Calculations on SrRuAlO₆ (P312) with HSE06 yield a largest spin moment on one atom of 0.595 μB.

With HSE06, we obtain for the (010) surface of La₅FeAg₂ (Pbam) (18.3 Å thick) a work function of 3.00 eV.

Calculations on neutral antisite tungsten on the molybdenum sublattice (next to 2 Ta and 6 W) in TaW₅Mo₆ (Immm) (24 atoms/cell) with r²SCAN yield a mean outward shift of the defect site's first shell of neighbours of 0.003 Å and a largest shift of a host atom of 0.008 Å.

With r²SCAN, we obtain for Ti₅NbIr₆ (Immm) a density of states within about 0.4 eV of the Fermi level of 0.571 states/eV per atom.